First-principles data

compound; space group; theory; shear modulus G [GPa]; elastic modulus (E) [GPa]
Sb5Si3Zr4; P-4m2; r2SCAN; 78; 187
KNF5; P-1; r2SCAN; 4; 10